First-principles data

## rhombohedral Sc3N (space group R-3m)
DFT-r2SCAN results
E_f: -1.08 eV/atom

## Ba(VO)2(PO4)2·4H2O (space group P-1)
r2SCAN+U results
E_f: -2.01 eV/atom

## monoclinic Pd5Bi (space group C2/m)
DFT-r2SCAN results
E_f: -0.20 eV/atom

## hexagonal Si2Sb2Te (space group P-6m2)
r2SCAN+rVV10 results
E_f: 0.22 eV/atom

## orthorhombic Y3CuAs2O2 (space group Pnma)
r2SCAN+rVV10 results
E_f: -2.37 eV/atom

## trigonal Sc4ZrN2 (space group P-3m1)
DFT-r2SCAN results
E_f: -1.24 eV/atom

## orthorhombic Ba2BeP2 (space group Ibam)
DFT-r2SCAN results
E_f: -1.06 eV/atom

## orthorhombic Al2WN4 (space group Cmmm)
DFT-r2SCAN results
E_f: -0.81 eV/atom

## tetragonal Sc3NbC2O2 (space group P4/mmm)
DFT-r2SCAN results
E_f: -1.99 eV/atom

## orthorhombic MgZr2O5 (space group Pnma)
r2SCAN+rVV10 results
E_f: -3.58 eV/atom

## LaAlGe3 (space group R3m)
DFT-r2SCAN results
E_f: -0.46 eV/atom

## monoclinic Na2Fe3Al3H18 (space group C2)
DFT-r2SCAN results
E_f: -0.13 eV/atom

## wurtzite LiF (space group P63mc)
DFT-r2SCAN results
E_f: -3.14 eV/atom
measured: LiF (Fm-3m): formation enthalpy = -147.45 kcal/mol (single crystal, 298.15 K)

## AuSnF3 (space group I4/mmm)
r2SCAN+rVV10 results
E_f: -1.84 eV/atom

## SrPbSn (space group P2/m)
r2SCAN+rVV10 results
E_f: -0.55 eV/atom

## hexagonal La3Th4Ga3 (space group P6_3mc)
DFT-r2SCAN results
E_f: -0.35 eV/atom

## monoclinic LaSc3InN5 (space group Cm)
DFT-r2SCAN results
E_f: -1.49 eV/atom

## orthorhombic BaFeGaO4 (space group Cmc2_1)
DFT-r2SCAN results
E_f: -2.30 eV/atom

## triclinic Ba2V3(PF6)F18 (space group P1)
DFT-HSE06 results
E_f: -3.09 eV/atom

## tetragonal Cu2Hg2SiSe5 (space group P-4)
r2SCAN+rVV10 results
E_f: -0.31 eV/atom

## tetragonal Co2Si (space group I4/mcm)
DFT-r2SCAN results
E_f: -0.16 eV/atom
measured: Co2Si (Pnma): formation enthalpy = -115 kJ/mol (298 K)

## Hf5GaAs3 (space group P63/mcm)
DFT-r2SCAN results
E_f: -0.81 eV/atom

## AlRuO4 (space group I41md)
DFT-HSE06 results
E_f: -1.82 eV/atom

## tetragonal Cr5CoGa3 (space group P4/nmm)
DFT-r2SCAN results
E_f: -0.07 eV/atom

## MgZr2SnO6 (space group R3)
r2SCAN+rVV10 results
E_f: -2.98 eV/atom

## Bi3Mn3O11 (space group Pn-3)
r2SCAN+U results
E_f: -1.64 eV/atom

## YVO4 (space group Pbcn), no spin
DFT-r2SCAN results
E_f: -3.26 eV/atom

## ZnGa2TiO6 (space group P21/c)
DFT-r2SCAN results
E_f: -2.34 eV/atom

## orthorhombic CSb3 (space group Pmma)
r2SCAN+rVV10 results
E_f: 0.30 eV/atom

## hexagonal ZrWSe4 (space group P6_3/mmc)
r2SCAN+rVV10 results
E_f: -0.94 eV/atom

## rhombohedral HfZr2C (space group R-3m)
DFT-r2SCAN results
E_f: -0.55 eV/atom

## alpha-ZrNI (space group Pmmn)
r2SCAN+rVV10 results
E_f: -1.67 eV/atom